First-principles data

We ran RPBE//rev-vdW-DF2 on *Rh(CH2CHCH2)3 → *Rh(CH2CHCH2)2(CH2CHCH) + *H on Rh(211) predosed with hydrogen to 11.2 atoms nm⁻² (1.78 nm² cell) (remark: only an estimate, as no saddle converged) and found that its transition-state energy relative to that on the clean surface, both referenced to the gas phase is 1.87 eV.

We ran optB88-vdW//rev-vdW-DF2 on the reaction HCOOH* → COOH* + H* on Ru(0001) precovered with 2.5 acac per nm² (1.59 nm² cell, acac: acetylacetonate) (remark: the same calculation in rev-vdW-DF2 missed its lab check on clean surfaces' barriers; the saddle is mainly another motion than the bond's breaking; the clean surface's cell may differ in width) and found that its transition-state energy relative to that on the clean surface, both referenced to the gas phase is 0.03 eV.

We ran optB88-vdW//rev-vdW-DF2 on the reaction Ir(C2H4)2(acac)* → Ir(C2H4)2* + acac* on Ir(111) precovered with 7.4 Si per nm² (1.61 nm² cell, acac: acetylacetonate) (remark: the same calculation in rev-vdW-DF2 missed its lab check on clean surfaces' barriers; the clean surface's value is doubtful) and found that its transition-state energy relative to that on the clean surface, both referenced to the gas phase is -0.87 eV.

When the reaction SiH3Cl* → SiH2Cl* + H* on Ru/Si-terminated CsCl-type RuSi(110) precovered with 13.4 O per nm² (0.97 nm² cell) is calculated with optB88-vdW//rev-vdW-DF2 (remark: the same calculation in rev-vdW-DF2 missed its lab check on clean surfaces' barriers; the layer has a lower arrangement that the search missed; the surface itself rearranges; counts from the reactant's rearranged layer; may include a further rebuilding of the surface; it binds differently on the clean surface), the transition-state energy relative to that on the clean surface, both referenced to the gas phase is 2.40 eV.

When the surface reaction CH3CH2I_ads → CH2CH2I_ads + H_ads on Mo(110) with 10.7 × 10¹⁴ cm⁻² of preadsorbed F (1.12 nm² cell) is calculated with optB88-vdW//rev-vdW-DF2 (remark: the same calculation in rev-vdW-DF2 missed its lab check on clean surfaces' barriers; the layer has a lower arrangement that the search missed; the barrier may be too high, as the path starts above the reactants' lowest state; the layer rearranges into a higher form than its reference, and a lower one may exist; the clean surface's value is doubtful), the transition-state energy relative to that on the clean surface, both referenced to the gas phase is 1.31 eV.